Computed values

Calculations on the reaction ScCp2Cl* → Sc(cyclo[CCHCHCHCH])CpCl* + H* on Al/Sc-terminated Al3Sc(111) precovered with 15.3 Al per nm² (2.03 nm² cell) with harmonic transition-state theory on r²SCAN+rVV10//rev-vdW-DF2 (remark: the same calculation in rev-vdW-DF2 missed its lab check on clean surfaces' barriers; the surface itself rearranges; the layer rearranges into a higher form than its reference, and a lower one may exist; may be too fast, as any rise to the separated fragments isn't counted) yield a log10(k_1/s⁻¹), forward step, T = 200 °C of -0.2, a log10(k_1/s⁻¹), forward step, T = 300 °C of 2.0 and a log10(k_1/s⁻¹), forward step, T = 400 °C of 3.6.
With harmonic transition-state theory on RPBE//rev-vdW-DF2, we obtain for the reaction Ni(acac)* → Ni* + acac* on Al-terminated NiAl(100) (acac: acetylacetonate) (remark: the saddle is mainly another motion than the bond's breaking) a log10(k_1/s⁻¹), forward step, T = 200 °C of 10.4, a log10(k_1/s⁻¹), forward step, T = 300 °C of 10.8, a log10(k_1/s⁻¹), forward step, T = 400 °C of 11.1 and a log10 of the reverse rate constant in s⁻¹ at 300 °C, per site at unit coverages of 8.6.
With harmonic transition-state theory on RPBE//rev-vdW-DF2, we obtain for the reaction AlBrCl* → AlCl* + Br* on Al-terminated D023-ZrAl3(110) a log10(k_1/s⁻¹), forward step, T = 200 °C of 10.7, a log10(k_1/s⁻¹), forward step, T = 300 °C of 11.0, a log10(k_1/s⁻¹), forward step, T = 400 °C of 11.3 and a log10 of the reverse rate constant in s⁻¹ at 300 °C, per site at unit coverages of 10.6.
Calculations on the reaction Rh(acac)(cod)* → Rh(CH3C(O)CHC(CH2)O)(cod)* + H* on Rh(211) precovered with 7.9 O per nm² (1.78 nm² cell, acac: acetylacetonate, cod: 1,5-cyclooctadiene) with harmonic transition-state theory on optB88-vdW//rev-vdW-DF2 (remark: the same calculation in rev-vdW-DF2 missed its lab check on clean surfaces' barriers; the surface itself rearranges; may be too fast, as any rise to the separated fragments isn't counted) yield a log10(k_1/s⁻¹), forward step, T = 200 °C of -1.5, a log10(k_1/s⁻¹), forward step, T = 300 °C of 1.0 and a log10(k_1/s⁻¹), forward step, T = 400 °C of 2.8.
Calculations on SiCl₂I₂(a) → SiClI₂(a) + Cl(a) on CoSi₂(110)-Co/Si with harmonic transition-state theory on optB88-vdW//rev-vdW-DF2 (remark: the same calculation in rev-vdW-DF2 missed its lab check on barriers) yield a log10(k_1/s⁻¹), forward step, T = 200 °C of 7.7, a log10(k_1/s⁻¹), forward step, T = 300 °C of 8.8, a log10(k_1/s⁻¹), forward step, T = 400 °C of 9.5, a log10 of the reverse rate constant in s⁻¹ at 300 °C, per site at unit coverages of -0.5 and a log10 of the reactive sticking probability at 300 °C of -0.1.
Calculations on the reaction MoCp2Cl2* → Mo(cyclo[CCHCHCHCH])CpCl2* + H* on Mo(110) precovered with 3.4 C2H5 per nm² (supercell area of 1.75 nm²) with harmonic transition-state theory on RPBE//rev-vdW-DF2 (remark: an adsorbed state may be short-lived; it may split as it lands; may be too fast, as any rise to the separated fragments isn't counted; further bonds break past the saddle) yield a log10(k_1/s⁻¹), forward step, T = 200 °C of 8.7, a log10(k_1/s⁻¹), forward step, T = 300 °C of 9.3 and a log10(k_1/s⁻¹), forward step, T = 400 °C of 9.8.
With harmonic transition-state theory on rev-vdW-DF2, we obtain for the reaction CH3CHCH2* → CH2CHCH2* + H* on Ni-terminated δ-Ni2Si(100) (axes b < a < c) precovered with 13.4 Si per nm² (1.05 nm² cell) (remark: this method missed its lab check on clean surfaces' barriers; the surface itself rearranges; the barrier may be too high, as the path starts above the reactants' lowest state) a log10(k_1/s⁻¹), forward step, T = 200 °C of -0.1, a log10(k_1/s⁻¹), forward step, T = 300 °C of 2.3, a log10(k_1/s⁻¹), forward step, T = 400 °C of 4.0 and a log10 of the reverse rate constant in s⁻¹ at 300 °C, per site at unit coverages of 1.7.
Calculations on the reaction Ni(CH3CH(CH2)CH3)Cl* → NiCl* + CH3CH(CH2)CH3* on Al-terminated Ni2Al3(10-11) with harmonic transition-state theory on rev-vdW-DF2 (remark: this method missed its lab check on barriers) yield a log10(k_1/s⁻¹), forward step, T = 200 °C of 10.2, a log10(k_1/s⁻¹), forward step, T = 300 °C of 10.7, a log10(k_1/s⁻¹), forward step, T = 400 °C of 11.0 and a log10 of the reverse rate constant in s⁻¹ at 300 °C, per site at unit coverages of 7.9.
With harmonic transition-state theory on rev-vdW-DF2, we obtain for SiHCl₃* dissociation into SiCl₃* and H* on Si-terminated Mo₃Si(110) with 5.9 preadsorbed I atoms per nm² (supercell area of 1.35 nm²) (remark: this method missed its lab check on clean surfaces' barriers; the barrier may be too high, as the path starts above the reactants' lowest state; the layer rearranges into a higher form than its reference, and a lower one may exist; may be too fast, as any rise to the separated fragments isn't counted) a log10(k_1/s⁻¹), forward step, T = 200 °C of -5.0, a log10(k_1/s⁻¹), forward step, T = 300 °C of -2.1, a log10(k_1/s⁻¹), forward step, T = 400 °C of -0.1 and a log₁₀ of the reaction probability per gas-surface collision at 300 °C, without blocking by the layer of -15.9.
With harmonic transition-state theory on RPBE//rev-vdW-DF2, we obtain for the reaction SiHCl3* → SiCl3* + H* on Si-terminated tetragonal WSi2(112) precovered with 9.6 CO per nm² (1.24 nm² cell) (remark: the surface itself rearranges; the layer rearranges into a lower form than its reference; the layer has a lower arrangement that the search missed; the barrier may be far too high, as the path may not begin at the reactant's lowest pose; the saddle has no imaginary mode on a rigid slab; a structure isn't fully relaxed; counts from the reactant's rearranged layer; the top may be too high, as its layer is in a higher form than the reactant's; the search may have missed a lower arrangement of the layer; may include a further rebuilding of the surface; the layer is metastable; the saddle is mainly another motion than the bond's breaking; may be too fast, as any rise to the separated fragments isn't counted; the reactant is unbound in this method, so this means little) a log10(k_1/s⁻¹), forward step, T = 200 °C of -5.2, a log10(k_1/s⁻¹), forward step, T = 300 °C of -2.2 and a log10(k_1/s⁻¹), forward step, T = 400 °C of 0.0.
Calculations on the reaction IrCp(CO)2* → Ir(CO)2* + (Cp)* on Ir(111) precovered with 1.2 (Cp) per nm² (supercell area of 1.61 nm²) with harmonic transition-state theory on optB88-vdW//rev-vdW-DF2 (remark: the same calculation in rev-vdW-DF2 missed its lab check on clean surfaces' barriers; an adsorbate's ring lies on the surface, and has nearly left its metal; may be too fast, as any rise to the separated fragments isn't counted) yield a log10(k_1/s⁻¹), forward step, T = 200 °C of 8.4, a log10(k_1/s⁻¹), forward step, T = 300 °C of 9.3 and a log10(k_1/s⁻¹), forward step, T = 400 °C of 10.0.
Calculations on decomposition of adsorbed AlH(CH₃) to adsorbed AlH and adsorbed CH₃ on Al/Ru-terminated RuAl(110) with harmonic transition-state theory on rev-vdW-DF2 (remark: this method missed its lab check on barriers) yield a log10(k_1/s⁻¹), forward step, T = 200 °C of -3.5, a log10(k_1/s⁻¹), forward step, T = 300 °C of -0.8, a log10(k_1/s⁻¹), forward step, T = 400 °C of 1.0 and a log10 of the reverse rate constant in s⁻¹ at 300 °C, per site at unit coverages of 5.5.
Calculations on the reaction Si3H8* → SiH3SiH2* + SiH3* on Ru/Si-terminated CsCl-type RuSi(110) precovered with 7.2 Cl per nm² (supercell area of 0.97 nm²) with harmonic transition-state theory on RPBE//rev-vdW-DF2 (remark: the surface itself rearranges; the layer rearranges into a higher form than its reference, and a lower one may exist; it may split as it lands; only an estimate, as no saddle converged) yield a log10(k_1/s⁻¹), forward step, T = 200 °C of 2.8, a log10(k_1/s⁻¹), forward step, T = 300 °C of 4.5 and a log10(k_1/s⁻¹), forward step, T = 400 °C of 5.7.
Calculations on the reaction Ti(CH3)2Cp2* + H* → Ti(CH3)Cp2* + CH4* on Si-terminated C49-TiSi2(021) (axes a < c < b) with harmonic transition-state theory on optB88-vdW//rev-vdW-DF2 (remark: the same calculation in rev-vdW-DF2 missed its lab check on barriers; the saddle is only one stage's, and another may be higher; the barrier may be far too high, as the path may not begin at the reactant's lowest pose; DFT didn't follow the whole path) yield a 200 °C forward rate constant per site at unit coverages, log10(k/s⁻¹) of -0.3, a 300 °C forward rate constant per site at unit coverages, log10(k/s⁻¹) of 2.2, a 400 °C forward rate constant per site at unit coverages, log10(k/s⁻¹) of 4.0 and a log10 of the reverse rate constant in s⁻¹ at 300 °C, per site at unit coverages of -1.2.
Calculations on surface Al(CH₃)₂Cl splitting into Al(CH₃)Cl and CH₃, all adsorbed, on Al/Rh-terminated RhAl(110) precovered with 5.9 Cl per nm² (supercell area of 1.01 nm²) with harmonic transition-state theory on rev-vdW-DF2 (remark: this method missed its lab check on clean surfaces' barriers; the layer rearranges into a higher form than its reference, and a lower one may exist; an adsorbed state may be short-lived; the barrier may be too high, as the path starts above the reactants' lowest state; may be too fast, as any rise to the separated fragments isn't counted) yield a log10(k_1/s⁻¹), forward step, T = 200 °C of 9.7, a log10(k_1/s⁻¹), forward step, T = 300 °C of 10.4 and a log10(k_1/s⁻¹), forward step, T = 400 °C of 10.8.
Calculations on dissociation of adsorbed Ru(acac)2(CO)₂ into Ru(acac)(CO)₂* and acac* on ruthenium(0001) bearing a CH₃ precoverage of 5.0 nm⁻² (1.59 nm² cell, acac: acetylacetonate) with harmonic transition-state theory on rev-vdW-DF2 (remark: this method missed its lab check on clean surfaces' barriers; may be too fast, as any rise to the separated fragments isn't counted) yield a log10(k_1/s⁻¹), forward step, T = 200 °C of -1.2, a log10(k_1/s⁻¹), forward step, T = 300 °C of 1.5 and a log10(k_1/s⁻¹), forward step, T = 400 °C of 3.3.